According to GGA-PBE, antiperovskite Nd3InN has a formation energy of -0.85 eV per atom.

According to HSEsol, AlSi4C4N (P3m1) has a formation energy of -0.55 eV per atom.